Simulation summary

Calculations on a neutral missing Cu atom (v_Cu) in stannite-type Cu₂ZnGeS₄ (Cu-rich) with DFT-r2SCAN yield an E_form of 0.54 eV.

Calculations on a neutral missing O atom (v_O) in orthorhombic Ba₅Ga₆O₁₄ (Cmc2₁) (O-rich) with DFT-r2SCAN yield an E_form of 4.25 eV.

Calculations on a neutral missing Ni atom (v_Ni) in orthorhombic NiGaSn (Cmce) (Ni-rich) with DFT-r2SCAN yield an E_form of 0.89 eV.

Calculations on a neutral Zn vacancy in ZnAl4As4Se (R3m) (Zn-rich) with r2SCAN+rVV10 yield an E_form of 2.69 eV.

With DFT-r2SCAN, we obtain for a neutral missing Mn atom (v_Mn) in CuAu-I-type MnIr (Mn-rich) an E_form of 3.39 eV.

Calculations on a neutral missing Cu atom (v_Cu) in chalcopyrite CuAlTe₂ (Cu-rich) with r2SCAN+rVV10 yield an E_form of 0.18 eV.

With DFT-r2SCAN, we obtain for a neutral O vacancy in SrIrTeO6 (P312) (O-rich) an E_form of 2.96 eV.

With DFT-r2SCAN, we obtain for a neutral S vacancy in Mg2HgCdS4 (I-42m) (S-rich) an E_form of 2.65 eV.

Calculations on a neutral missing La atom (v_La) in monoclinic La₂SiO₅ (La-rich) with DFT-r2SCAN yield an E_form of 12.87 eV.

With DFT-r2SCAN, we obtain for a neutral missing Si atom (v_Si) in cubic Sn₆SiO₈ (F4̄3m) (Si-rich) an E_form of 9.45 eV.

Calculations on a neutral missing O atom (v_O) in pyrochlore La₂Ir₂O₇ (O-rich) with DFT-r2SCAN yield an E_form of 4.07 eV.

Calculations on a neutral missing S atom (v_S) in orthorhombic PtGeS (Pca2₁) (S-rich) with DFT-HSE06 yield an E_form of 3.38 eV.

With DFT-r2SCAN, we obtain for a neutral missing S atom (v_S) in orthorhombic BaMg₂S₃ (Immm) (S-rich) an E_form of 4.59 eV.

Calculations on a neutral missing Ni atom (v_Ni) in orthorhombic YNi₄Pt (Cmmm) (Ni-rich) with DFT-r2SCAN yield an E_form of 1.03 eV.

With DFT-r2SCAN, we obtain for a neutral missing Cd atom (v_Cd) in cubic PbCd₆O₈ (Fm3̄m) (Cd-rich) an E_form of 4.77 eV.

Calculations on a neutral missing Pt atom (v_Pt) in orthorhombic Sc₃MgPt₂ (Pmc2₁) (Pt-rich) with DFT-r2SCAN yield an E_form of 3.35 eV.

With DFT-r2SCAN, we obtain for a neutral La vacancy in LaInO (P4/nmm) (La-rich) an E_form of 5.11 eV.

Calculations on a neutral missing Hf atom (v_Hf) in orthorhombic HfRhSi (Pnma) (Hf-rich) with DFT-r2SCAN yield an E_form of 3.76 eV.

With DFT-r2SCAN, we obtain for a neutral missing O atom (v_O) in monoclinic Ga₄Al₂O₉ (C2/m) (O-rich) an E_form of 4.33 eV.

Calculations on a neutral missing Se atom (v_Se) in monoclinic CsTeSe₃ (P2₁/c) (Se-rich) with DFT-r2SCAN yield an E_form of 0.58 eV.

With DFT-r2SCAN, we obtain for a neutral missing W atom (v_W) in orthorhombic Al₂WO₆ (Pbcn) (W-rich) an E_form of 16.32 eV.

Calculations on a neutral missing O atom (v_O) in monoclinic La₄B₆O₁₅ (C2/c) (O-rich) with DFT-r2SCAN yield an E_form of 6.35 eV.

With DFT-r2SCAN, we obtain for a neutral missing Zn atom (v_Zn) in orthorhombic ZrTiZnN (Cmcm) (Zn-rich) an E_form of 1.96 eV.

Calculations on a neutral missing Ca atom (v_Ca) in triclinic Ca₄HfN₄ (P1̄) (Ca-rich) with DFT-r2SCAN yield an E_form of 5.50 eV.

With DFT-r2SCAN, we obtain for a neutral missing In atom (v_In) in orthorhombic BiInSeS₂ (Pnma) (In-rich) an E_form of 4.11 eV.

With r2SCAN+rVV10, we obtain for a neutral missing Te atom (v_Te) in monoclinic CaTm₂Te₄ (P2/m) (Te-rich) an E_form of 3.74 eV.

Calculations on a neutral missing Ag atom (v_Ag) in tetragonal AgIn₃As₂Se₂ (P4̄m2) (Ag-rich) with r2SCAN+rVV10 yield an E_form of 0.77 eV.

With DFT-r2SCAN, we obtain for a neutral missing Ag atom (v_Ag) in tetragonal BaAg₂GeS₄ (I4̄2m) (Ag-rich) an E_form of 0.26 eV.

With DFT-r2SCAN, we obtain for a neutral missing Sc atom (v_Sc) in orthorhombic YScSe₃ (Cmcm) (Sc-rich) an E_form of 6.25 eV.

Calculations on a neutral Tb vacancy in TbPtSn (P-62m) (Tb-rich) with DFT-r2SCAN yield an E_form of 3.65 eV.

With r2SCAN+U, we obtain for a neutral missing O atom (v_O) in monoclinic FeAlTiO₅ (C2/m) (O-rich) an E_form of 3.79 eV.

Calculations on a neutral S vacancy in Zn2SiS4 (I-4) (S-rich) with DFT-r2SCAN yield an E_form of 3.20 eV.